First-principles data

compound, symmetry, functional, bulk elastic modulus [GPa]
Hf2NZn, R-3m, PET-MAD-S 1.6 (machine-learned potential), 133